When wurtzite GaN with Sc on 16.7% of the cation sites, with the dopants confined to every second basal plane (stress-free, Ga40Sc8N48 cell, uniform polarization reversal through the layered hexagonal structure) is calculated with r2SCAN, the switched charge density along c divided by two (Ps) is 125.9 μC/cm².
When orthorhombic Pca2₁ HfO₂ ((001) orientation, +3% biaxial strain, uniform P reversal, polar ↔ spacer layer exchange) is calculated with r2SCAN (remark: not checked against measurements), the switched charge density along c divided by two (Ps) is 38.0 μC/cm².
When wurtzite-structure Al₀.₇₅Sc₀.₂₅N with 6.25% anion-site occupancy by oxygen and 2.08% charge-compensating metal-site vacancies (cell relaxed to zero stress, single Al₃₅Sc₁₂N₄₅O₃ SQS, all units switched together via the layered hexagonal phase) is calculated with PBEsol, the switched charge density along c divided by two (Ps) is 111.5 μC/cm².
When wurtzite-type ZnO with magnesium substituted on 33.3% of the cation sites (biaxially strained (0%) (0001) film, single Zn₃₂Mg₁₆O₄₈ SQS, coherent polarization reversal through the layered hexagonal phase) is calculated with r2SCAN+rVV10, the switched charge density along c divided by two (Ps) is 82.5 μC/cm², the mean anion displacement relative to the cations is 1.206 angstrom and the path-averaged Z* per anion is -2.00 e.
We ran r2SCAN+rVV10 on wurtzite-type Al₀.₆₇Sc₀.₃₃N with gallium substituted on 8.33% of the cation sites (biaxially strained (+2%) (0001) film, single Al₂₈Sc₁₆Ga₄N₄₈ SQS, coherent polarization reversal through the layered hexagonal phase) and found that its switched charge density along c divided by two (Ps) is 96.7 μC/cm², its mean anion displacement relative to the cations is 0.913 angstrom and its path-averaged Z* per anion is -3.10 e.
We ran r2SCAN on wurtzite-type Ga₀.₇₅Sc₀.₂₅N with boron substituted on 2.08% of the cation sites (cell relaxed to zero stress, single Ga₃₅Sc₁₂BN₄₈ SQS, all units switched together via the layered hexagonal phase) and found that its switched charge density along c divided by two (Ps) is 121.2 μC/cm².
When wurtzite GaN with 18.8% Zn on the cation sublattice compensated by V_N on 6.25% of N sites (cell relaxed to zero stress, single Ga₃₉Zn₉N₄₅ SQS, all units switched together via the layered hexagonal phase) is calculated with LDA, the switched charge density along c divided by two (Ps) is 122.0 μC/cm².
When polar orthorhombic (Pca21) Hf0.5Zr0.5O2 ((111) film at +1% biaxial strain, one quasi-random Hf16Zr16O64 cell, uniform polarization reversal with the polar and spacer layers swapping roles) is calculated with LDA (remark: not checked against measurements), the switched charge density along c divided by two (Ps) is 54.4 μC/cm².
We ran LDA on wurtzite-type AlN with yttrium substituted on 8.33% of the cation sites (cell relaxed to zero stress, single Al₄₄Y₄N₄₈ SQS, all units switched together via the layered hexagonal phase) and found that its switched charge density along c divided by two (Ps) is 127.7 μC/cm².
We ran r2SCAN on Sc-doped wurtzite GaN (33.3% of cations replaced), dopants in full columns along [0001] (unstressed, Ga₃₂Sc₁₆N₄₈ simulation cell, collective (uniform) polarization switching through a layered hexagonal intermediate structure) and found that its switched charge density along c divided by two (Ps) is 116.4 μC/cm².
When wurtzite-type Al₀.₈₃Sc₀.₁₇N with gadolinium substituted on 16.7% of the cation sites (cell relaxed to zero stress, single Al₃₂Sc₈Gd₈N₄₈ SQS, all units switched together via the layered hexagonal phase) is calculated with r2SCAN+rVV10, the switched charge density along c divided by two (Ps) is 108.9 μC/cm², the mean anion displacement relative to the cations is 1.104 angstrom and the path-averaged Z* per anion is -2.98 e.
When wurtzite GaN with compensating vacancies on 4.17% of the cation sites and compensating vacancies on 4.17% of the N sites (stress-free, Ga46N46 cell, uniform polarization reversal through the layered hexagonal structure) is calculated with r2SCAN+rVV10, the switched charge density along c divided by two (Ps) is 122.1 μC/cm², the mean anion displacement relative to the cations is 1.240 angstrom and the path-averaged Z* per anion is -2.93 e.
When wurtzite Al0.83Sc0.17N with Gd on 8.33% of the cation sites (stress-free, one quasi-random Al36Sc8Gd4N48 cell, uniform polarization reversal through the layered hexagonal structure) is calculated with r2SCAN, the switched charge density along c divided by two (Ps) is 115.8 μC/cm².
When wurtzite Al0.75Sc0.25N with Zn on 6.25% of the cation sites and compensating vacancies on 2.08% of the N sites (stress-free, one quasi-random Al33Sc12Zn3N47 cell, uniform polarization reversal through the layered hexagonal structure) is calculated with r2SCAN, the switched charge density along c divided by two (Ps) is 114.3 μC/cm².
When wurtzite-type AlN with gadolinium substituted on 25% of the cation sites (cell relaxed to zero stress, single Al₃₆Gd₁₂N₄₈ SQS, all units switched together via the layered hexagonal phase) is calculated with r2SCAN+rVV10, the switched charge density along c divided by two (Ps) is 114.1 μC/cm², the mean anion displacement relative to the cations is 1.156 angstrom and the path-averaged Z* per anion is -2.98 e.
When wurtzite ZnO ((0001) film at +3% biaxial strain, uniform polarization reversal through the layered hexagonal structure) is calculated with r2SCAN+rVV10, the switched charge density along c divided by two (Ps) is 72.1 μC/cm², the mean anion displacement relative to the cations is 1.034 angstrom and the path-averaged Z* per anion is -2.09 e.
We ran PBEsol on wurtzite-type ZnO with magnesium substituted on 66.7% of the cation sites (biaxially strained (+2%) (0001) film, single Mg₃₂Zn₁₆O₄₈ SQS, coherent polarization reversal through the layered hexagonal phase) and found that its switched charge density along c divided by two (Ps) is 66.9 μC/cm².
When wurtzite-type GaN with boron substituted on 8.33% of the cation sites (biaxially strained (-1%) (0001) film, single Ga₄₄B₄N₄₈ SQS, coherent polarization reversal through the layered hexagonal phase) is calculated with r2SCAN+rVV10, the switched charge density along c divided by two (Ps) is 142.2 μC/cm², the mean anion displacement relative to the cations is 1.283 angstrom and the path-averaged Z* per anion is -2.94 e.
When wurtzite-type ZnO with magnesium substituted on 16.7% of the cation sites (biaxially strained (-1%) (0001) film, single Zn₄₀Mg₈O₄₈ SQS, coherent polarization reversal through the layered hexagonal phase) is calculated with r2SCAN+rVV10, the switched charge density along c divided by two (Ps) is 88.6 μC/cm², the mean anion displacement relative to the cations is 1.300 angstrom and the path-averaged Z* per anion is -1.97 e.
We ran r2SCAN+rVV10 on wurtzite GaN with Gd on 50% of the cation sites (stress-free, one quasi-random Ga24Gd24N48 cell, uniform polarization reversal through the layered hexagonal structure) and found that its switched charge density along c divided by two (Ps) is 86.9 μC/cm², its mean anion displacement relative to the cations is 1.034 angstrom and its path-averaged Z* per anion is -3.08 e.
When Zn/O co-substituted wurtzite AlN (2.08% of cation sites Zn, 2.08% of anion sites O) (cell relaxed to zero stress, single Al₄₇ZnN₄₇O SQS, all units switched together via the layered hexagonal phase) is calculated with r2SCAN+rVV10, the switched charge density along c divided by two (Ps) is 134.1 μC/cm², the mean anion displacement relative to the cations is 1.181 angstrom and the path-averaged Z* per anion is -2.95 e.
When orthorhombic Pca2₁ ZrO₂ (coherent (nucleation-free) switching through Pbcm, oxygen shifting across the cation planes, (001) film, -3% biaxial strain) is calculated with LDA (remark: not checked against measurements), the switched charge density along c divided by two (Ps) is 65.4 μC/cm².
We ran r2SCAN+rVV10 on Sc-doped wurtzite AlN with Sc on 25% of cation sites, confined to alternate (0001) planes (unstressed, Al₃₆Sc₁₂N₄₈ simulation cell, collective (uniform) polarization switching through a layered hexagonal intermediate structure) and found that its switched charge density along c divided by two (Ps) is 119.7 μC/cm², its mean anion displacement relative to the cations is 1.138 angstrom and its path-averaged Z* per anion is -2.96 e.
We ran r2SCAN on wurtzite-type GaN with yttrium substituted on 16.7% of the cation sites (biaxially strained (-3%) (0001) film, single Ga₄₀Y₈N₄₈ SQS, coherent polarization reversal through the layered hexagonal phase) and found that its switched charge density along c divided by two (Ps) is 134.2 μC/cm².
We ran PBEsol on wurtzite Al₀.₇₅Sc₀.₂₅N with 12.5% Mg on the cation sublattice compensated by V_N on 4.17% of N sites (cell relaxed to zero stress, single Al₃₀Sc₁₂Mg₆N₄₆ SQS, all units switched together via the layered hexagonal phase) and found that its switched charge density along c divided by two (Ps) is 96.4 μC/cm².
We ran r2SCAN on B-doped wurtzite AlN with B on 16.7% of cation sites, filling adjacent (0001) planes one after another (unstressed, Al₄₀B₈N₄₈ simulation cell, collective (uniform) polarization switching through a layered hexagonal intermediate structure) and found that its switched charge density along c divided by two (Ps) is 144.9 μC/cm².
When wurtzite GaN with B on 16.7% of the cation sites (stress-free, one quasi-random Ga40B8N48 cell, uniform polarization reversal through the layered hexagonal structure) is calculated with LDA, the switched charge density along c divided by two (Ps) is 145.6 μC/cm².
When wurtzite-type Al₀.₇₅Sc₀.₂₅N with yttrium substituted on 16.7% of the cation sites (cell relaxed to zero stress, single Al₂₈Sc₁₂Y₈N₄₈ SQS, all units switched together via the layered hexagonal phase) is calculated with r2SCAN+rVV10, the switched charge density along c divided by two (Ps) is 100.3 μC/cm², the mean anion displacement relative to the cations is 1.019 angstrom and the path-averaged Z* per anion is -3.02 e.
When wurtzite-type GaN with boron substituted on 16.7% of the cation sites (biaxially strained (+3%) (0001) film, single Ga₄₀B₈N₄₈ SQS, coherent polarization reversal through the layered hexagonal phase) is calculated with r2SCAN+rVV10, the switched charge density along c divided by two (Ps) is 134.6 μC/cm², the mean anion displacement relative to the cations is 1.180 angstrom and the path-averaged Z* per anion is -3.05 e.
We ran r2SCAN+rVV10 on wurtzite-type Al₀.₇₅Sc₀.₂₅N with gallium substituted on 25% of the cation sites (cell relaxed to zero stress, single Al₂₄Sc₁₂Ga₁₂N₄₈ SQS, all units switched together via the layered hexagonal phase) and found that its switched charge density along c divided by two (Ps) is 119.8 μC/cm², its mean anion displacement relative to the cations is 1.145 angstrom and its path-averaged Z* per anion is -3.00 e.
We ran PBEsol on wurtzite AlN with B on 4.17% of the cation sites ((0001) film at 0% biaxial strain, one quasi-random Al46B2N48 cell, uniform polarization reversal through the layered hexagonal structure) and found that its switched charge density along c divided by two (Ps) is 135.9 μC/cm².
When wurtzite-type GaN with scandium substituted on 25% of the cation sites (biaxially strained (+3%) (0001) film, single Ga₃₆Sc₁₂N₄₈ SQS, coherent polarization reversal through the layered hexagonal phase) is calculated with LDA, the switched charge density along c divided by two (Ps) is 108.0 μC/cm².